First-principles data

GGA-PBEsol run on hydroxylated (101) face of α-cristobalite SiO2 with 4.9 OH nm⁻² present as single silanols, band of the O-H stretch of weakly hydrogen-bonded OH bonded to Si (one mode per cell) at the reacting site after the step O-Hf(OMe)3* + H2S → O-Hf(OMe)2(SH)* + MeOH (earlier: Hf(OMe)4 monomer binds at O-H and loses OMe as MeOH), computational cell 1.6 nm² in area (remark: not checked against measurements; the product may have lower forms) finished: infrared intensity (per cell, field normal to the surface) = 280 km/mol